Computed values

Within an optimally tuned hybrid (PBE-based), monoclinic CdTl₂Te₂ (space group P2₁/c) is found to have a tuned percentage of short-range HF exchange of 25.3 % and a spatial spread of the Wannier orbital on which the hybrid functional is tuned of 6.38 Å².
tetragonal ordered Cd₀.₅Zn₀.₅SiAs₂ (space group I4̄) was studied in an optimally tuned hybrid (PBE-based), where its tuned percentage of short-range HF exchange equals 25.6 % and its spatial spread of the Wannier orbital on which the hybrid functional is tuned equals 3.55 Å².
tetragonal strontium hydride chloride (space group P4/nmm) was studied in an optimally tuned hybrid (PBE-based), where its tuned percentage of short-range HF exchange equals 39.6 % and its spatial spread of the Wannier orbital on which the hybrid functional is tuned equals 1.89 Å².
Within an optimally tuned hybrid (PBE-based), ferroelectric LiTaO3 (space group R3c) is found to have a tuned percentage of short-range HF exchange of 25.7 % and a spatial spread of the Wannier orbital on which the hybrid functional is tuned of 1.07 Å².